First-principles data

| crystal | case | theory | remark | (φn^top − φn^bottom)/e at zero displacement field [V] |
|---|---|---|---|---|
| a shorted capacitor of polar (Pca21) HfO2 (111) between Ru(0001) electrodes | 6 cation planes thick, hcp Ru strained to fit the film, abrupt single-domain model, polarization counted from cubic fluorite, with 1/2 O removed and 1/2 F added for each outermost cation at its top interface | LDA on r2SCAN+rVV10 geometries | not checked against measurements; such voltages were far off in lab checks, mostly with the wrong sign | -0.15 |
| slab of Pca2_1 Hf0.5Zr0.5O2(111) in contact on both sides with the (111) surface of short-circuited platinum electrodes | 6 cation planes thick, ordered alloy, fcc Pt strained to fit the film, abrupt single-domain model, polarization counted from cubic fluorite, with Y in place of all the outermost cations and 1/2 O removed for each outermost cation at its top interface | PBEsol on r2SCAN+rVV10 geometries | not checked against measurements; an electrode reconstructed; such voltages were far off in lab checks, mostly with the wrong sign | 0.70 |
| short-circuited Mo(110)/HfO2(001)/Mo(110) capacitor with a polar Pca2_1 film | 8 cation planes thick, bcc Mo strained to fit the film, abrupt single-domain model, polarization counted from cubic fluorite, with 1/2 O added and 1/2 H added for each outermost cation at its top interface | LDA on r2SCAN+rVV10 geometries | not checked against measurements; such voltages were far off in lab checks, mostly with the wrong sign | -0.25 |
| short-circuited W(110)/Hf0.5Zr0.5O2(001)/W(110) capacitor with a polar Pca2_1 film | 8 cation planes thick, ordered alloy, bcc W strained to fit the film, abrupt single-domain model, polarization counted from cubic fluorite, with Mg in place of all the outermost cations and 1 O removed for each outermost cation at its top interface | r2SCAN+rVV10 | not checked against measurements; such voltages were far off in lab checks, mostly with the wrong sign | 0.73 |
| w-Al0.67Sc0.33N(0001) capacitor (W(110) electrodes, shorted, V = 0) | 8 cation planes thick, ordered alloy with zigzag chains of the rarer cation, bcc W strained to fit the film, abrupt single-domain model, with 2/3 N added for each outermost cation at its top interface | TASK on r2SCAN+rVV10 geometries | not checked against measurements; an electrode reconstructed; such voltages were far off in lab checks, mostly with the wrong sign | 0.86 |
| polar tetragonal (P4mm) PbZr0.5Ti0.5O3(001) slab between the (001) faces of two short-circuited nickel electrodes | 16 cation planes thick, ending in (Zr,Ti)O2 below and PbO above, ordered alloy, fcc Ni strained to fit the film, single domain | LDA on r2SCAN+rVV10 geometries | not checked against measurements; an interface reacted; carriers spilled into the film in r2SCAN+rVV10, so barriers and fields reflect a pinned band edge, not the interface; such voltages were far off in lab checks, mostly with the wrong sign | 0.42 |
| short-circuited Mo(110)/Hf0.5Zr0.5O2(001)/Mo(110) capacitor with a polar Pca2_1 film | 8 cation planes thick, ordered alloy, bcc Mo strained to fit the film, abrupt single-domain model, polarization counted from cubic fluorite, with 1/6 O removed for each outermost cation at its top interface | PBEsol on r2SCAN+rVV10 geometries | not checked against measurements; such voltages were far off in lab checks, mostly with the wrong sign | 0.08 |
| short-circuited TaN(111)/Pca2_1-Hf0.5Zr0.5O2(001)/TaN(111) heterostructure with each electrode terminated by its Ta plane | 8 cation planes thick, ordered alloy, rock-salt TaN strained to fit the film, abrupt single-domain model, polarization counted from cubic fluorite, with 1/2 N added for each outermost cation at its top interface | LDA on r2SCAN+rVV10 geometries | not checked against measurements; an electrode reconstructed; such voltages were far off in lab checks, mostly with the wrong sign | -0.40 |
| (0001)-oriented wurtzite Al0.67Sc0.33N between short-circuited titanium-terminated TiN(111) electrodes | 8 cation planes thick, ordered alloy with zigzag chains of the rarer cation, rock-salt TiN strained to fit the film, single domain, with In in place of all the outermost cations at its top interface | RPBE on r2SCAN+rVV10 geometries | not checked against measurements; the electrode is strained by up to 5.6%; an interface reacted; such voltages were far off in lab checks, mostly with the wrong sign | 0.39 |
| a shorted capacitor of polar (Pca21) Hf0.5Zr0.5O2 (111) between Rh(111) electrodes | 6 cation planes thick, ordered alloy, fcc Rh strained to fit the film, abrupt single-domain model, polarization counted from cubic fluorite, with 1/2 O removed and 1/2 F added for each outermost cation at its top interface | r2SCAN+rVV10 | not checked against measurements; such voltages were far off in lab checks, mostly with the wrong sign | -0.21 |
| polar tetragonal (P4mm) PbTiO3(001) slab between the (001) faces of two short-circuited platinum electrodes | PbO-terminated, 17 cation planes thick, fcc Pt electrodes lattice-matched to the film, sharp monodomain model, top interface's terminal cations fully replaced by Ba | RPBE on r2SCAN+rVV10 geometries | not checked against measurements; carriers spilled into the film in r2SCAN+rVV10, so barriers and fields reflect a pinned band edge, not the interface; such voltages were far off in lab checks, mostly with the wrong sign | -0.37 |
| polar o-phase (Pca21) Hf0.5Zr0.5O2(001) with RuAl(110) top and bottom contacts shorted together | 8 cation planes thick, ordered alloy, CsCl-type RuAl strained to fit the film, abrupt single-domain model, polarization counted from cubic fluorite, with 1 O removed for each outermost cation at its top interface | RPBE on r2SCAN+rVV10 geometries | not checked against measurements; a band edge may be pinned at the Fermi level; such voltages were far off in lab checks, mostly with the wrong sign | -0.68 |